Calculated properties

Ti2SiCrC4 in P3m1 was studied in DFT (PBEsol), where its frequency of the lowest Γ-point optical mode (negative values denote imaginary frequencies) equals 84.97 cm⁻¹.

Y5CoPd4 in P4/mmm was studied in HSE06 hybrid DFT, where its calculated E_gap equals 0.00 eV.

Fe6Al2O in Fm-3m was studied in r2SCAN meta-GGA (remark: doubtful), where its formation energy from the elements equals -0.24 eV/atom.

Within DFT (PBEsol), La4PdAg3 in Pmm2 (remark: without LO-TO splitting) is found to have a top zone-centre optical mode of 127 cm⁻¹.